| crystal | symmetry | case | functional | result |
|---|---|---|---|---|
| rhombohedral ordered CuCNSe0.25S0.75 | No. 160 | - | HSE06 | average volume per atom 18.6 Å³/atom |
| tetragonal Pd6CuGa | No. 123 | neutral N in an interstitial position, 32-atom cell, μ_i = μ_i(pure element) | r2SCAN+D3(BJ)-ATM | formation energy E_f 1.88 eV |
| orthorhombic ScGe | No. 62 | (001) surface plane, 8.1 Å slab | r2SCAN | DOS within ~0.2 eV of E_F 0.827 states/eV per atom |
| tetragonal Pd4Te | No. 114 | - | SevenNet-l3i5 (machine-learned potential) | bulk elastic modulus 118 GPa |